r²SCAN predicts that ordered Hf$_{0.75}$Zr$_{0.25}$N(10$\bar{1}$3) surface in No. 194 has a surface formation energy of 2.1 J/m^2.

r²SCAN gives V$_{3}$N(111) surface in No. 20 a surface formation energy of 2.7 J/m^2.

r²SCAN predicts that PdZn$_{3}$(213) surface in No. 139 has a surface formation energy of 1.3 J/m^2.

r²SCAN gives HfZr$_{2}$TiO$_{8}$(211) surface in No. 2 a surface formation energy of 1.1 J/m^2.

r²SCAN gives Lu$_{3}$SiSe$_{2}$(010) surface in No. 71 a surface formation energy of 0.9 J/m^2.

r2SCAN+rVV10 predicts that Sr$_{3}$GeS$_{2}$(201) surface in No. 12 (remark: may be polar) has a surface formation energy of 0.8 J/m^2.

r²SCAN gives Ta$_{3}$SiC(130) surface in No. 63 a surface formation energy of 1.9 J/m^2.

r²SCAN gives Sc$_{4}$SiTe$_{3}$(010) surface in No. 13 a surface formation energy of 0.6 J/m^2.

r²SCAN gives the (031) surface of CoFe2Te3 in Imm2 a surface formation energy of 0.1 J/m^2.

r2SCAN+rVV10 gives the (20-1) surface of Tl2PdAs4Se8 in C2/c (remark: may be polar) a surface formation energy of 0.3 J/m^2.

GGA-PBEsol gives ZnTiN$_{2}$(01$\bar{1}$2) surface in No. 156 a surface formation energy of 1.4 J/m^2.

r²SCAN predicts that ordered Hf$_{0.4}$Zr$_{0.6}$B$_{2}$(10$\bar{1}$5) surface in No. 191 has a surface formation energy of 3.0 J/m^2.

r2SCAN+rVV10 predicts that Mg$_{2}$HgSe$_{3}$(010) surface in No. 9 has a surface formation energy of 0.5 J/m^2.

r²SCAN gives KCuMgSiS$_{4}$(110) surface in No. 7 a surface formation energy of 0.3 J/m^2.

r²SCAN gives NaZnSnSb(031) surface in No. 19 (remark: perhaps lowered by a distortion) a surface formation energy of 0.5 J/m^2.

r²SCAN gives ZrAg$_{2}$(10$\bar{1}$1) surface in No. 191 a surface formation energy of 1.4 J/m^2.

r2SCAN+rVV10 gives the (11-20) surface of wurtzite BeO in P63mc a surface formation energy of 1.8 J/m^2.

r2SCAN+rVV10 gives Ca$_{3}$PbTe$_{4}$(210) surface in No. 221 a surface formation energy of 0.6 J/m^2.

r²SCAN gives ThNb$_{3}$O$_{6}$(11$\bar{2}$2) surface in No. 182 a surface formation energy of 1.4 J/m^2.

r2SCAN+rVV10 gives PtS$_{2}$(0001) surface in No. 164 a surface formation energy of 0.2 J/m^2.

r²SCAN gives CaAl$_{3}$(02$\bar{2}$1) surface in No. 166 a surface formation energy of 0.9 J/m^2.

r²SCAN predicts that Nb$_{2}$CoB$_{2}$(211) surface in No. 127 has a surface formation energy of 3.1 J/m^2.

r²SCAN predicts that ZnAl$_{3}$(221) surface in No. 221 has a surface formation energy of 0.9 J/m^2.

r²SCAN gives ScFe$_{3}$Co$_{4}$(211) surface in No. 229 a surface formation energy of 2.5 J/m^2.

r2SCAN+rVV10 gives the (10-1) surface of NOF3 in P21/c a surface formation energy of 0.1 J/m^2.

r²SCAN gives Al$_{3}$SiCN$_{3}$(11$\bar{2}$0) surface in No. 156 a surface formation energy of 2.6 J/m^2.

r²SCAN gives PbTiO$_{3}$(001) surface in No. 63 a surface formation energy of 0.8 J/m^2.

r²SCAN predicts that the (111) surface of ScCo4Cd in F-43m has a surface formation energy of 1.9 J/m^2.

r²SCAN predicts that Ag$_{2}$HgSiO$_{4}$(010) surface in No. 42 has a surface formation energy of 0.4 J/m^2.

r²SCAN gives the (113) surface of Os3GaAlGe3 in P-4 (remark: may be polar) a surface formation energy of 2.0 J/m^2.

r2SCAN+rVV10 gives the (101) surface of Zr2Co2SnTe in I-42d (no spin) a surface formation energy of 2.1 J/m^2.

r2SCAN+rVV10 predicts that ordered Ga$_{2}$Te$_{1.5}$Se$_{1.5}$(100) surface in No. 1 (remark: may be polar) has a surface formation energy of 0.6 J/m^2.